First-principles data

DFT (PBE) run on orthorhombic tungsten molybdenum telluride WMo3Te8 (Imm2), +0.5% [100] uniaxial strain (remark: doubtful: the k-points may have missed a band edge, or a crossing of bands) finished: electron effective mass m* = 0.50 m0
DFT-LDA run on rhombohedral Rb2SBr3I3 (R3m), +3% [0001]/[1-100] shear strain (remark: doubtful) finished: electron effective mass m* = 0.22 m0
DFT (PBEsol) run on monoclinic yttrium scandium aluminum nitride YSc2Al3N6 (C2/m), biaxial ε_∥ = -2%, (001) plane finished: electron effective mass m* = 0.33 m0
GLLB-SC run on orthorhombic lithium carbide LiC (Immm), (010)-plane biaxial strain: +3%, cell clamped out of plane (remark: doubtful: the differences between the cells may be largely numerical noise or rounding) finished: electron effective mass m* = 0.75 m0
DFT (PBE) run on hexagonal Ag3Cl2Br (P-6m2) finished: electron effective mass m* = 0.24 m0
DFT (PBEsol) run on Rb5AgTe3 (P-62m) finished: electron effective mass m* = 0.24 m0
rev-vdW-DF2 run on WSSe (P3m1), +0.8% biaxial strain in the (0001) plane finished: electron effective mass m* = 0.43 m0
DFT (PBE) run on orthorhombic BaSrHfZrO6 (Pmmm) finished: electron effective mass m* = 0.51 m0
DFT-LDA run on monoclinic gallium indium oxide GaIn3O6 (Cm), biaxial ε_∥ = +1.6%, (001) plane finished: electron effective mass m* = 0.16 m0
r2SCAN meta-GGA run on barium monoferrite (BaFe2S4) (I4/m), +0.8% biaxial strain in the (001) plane (remark: doubtful) finished: electron effective mass m* = 3.06 m0
DFT (PBE) run on tetragonal barium tin titanium oxide Ba2SnTiO6 (P4/mmm), biaxial ε_∥ = -2%, (001) plane (remark: doubtful) finished: electron effective mass m* = 0.41 m0
WC run on orthorhombic SnGeO4 (Cmmm) finished: electron effective mass m* = 0.16 m0
RPBE run on Cu2CdSiSe4 (I-4) finished: electron effective mass m* = 0.10 m0
mBJ run on rhombohedral scandium gold fluoride ScAuF4 (R-3m) finished: electron effective mass m* = 0.94 m0
mBJ run on trigonal Zn2SSe (P3m1), (0001)-plane biaxial strain: +2%, cell clamped out of plane finished: electron effective mass m* = 0.23 m0
r2SCAN meta-GGA run on tetragonal SnSi4Ge5 (I-4), +1% [001] uniaxial strain finished: electron effective mass m* = 0.26 m0
DFT (PBE) run on tetragonal copper gallium aluminum telluride Cu2GaAlTe4 (I-4) finished: electron effective mass m* = 0.06 m0
DFT (PBEsol) run on Sr3Zr2TiO9 (Cmmm), +0.75% shear strain between [010] and [100] (remark: doubtful: the cell may not be fully relaxed) finished: electron effective mass m* = 0.64 m0
LAK run on TiZrO4 (R-3m), at 6 GPa finished: electron effective mass m* = 1.08 m0
r2SCAN meta-GGA run on orthorhombic PbBiFeTiO6 (Imm2), (001)-plane biaxial strain: +3%, cell clamped out of plane finished: electron effective mass m* = 1.74 m0
DFT (PBEsol) run on γ-calcium orthosilicate (Pnma), biaxial ε_∥ = +1%, (100) plane finished: electron effective mass m* = 0.54 m0
DFT (PBE) run on tetragonal Rb2FBr (P4/mbm), -0.5% [100] uniaxial strain finished: electron effective mass m* = 0.41 m0
mBJ run on monoclinic magnesium copper fluoride MgCuF3 (P2/m) finished: electron effective mass m* = 1.01 m0
DFT (PBE) run on monoclinic magnesium cadmium zinc telluride Mg2CdZnTe4 (Pm) finished: electron effective mass m* = 0.13 m0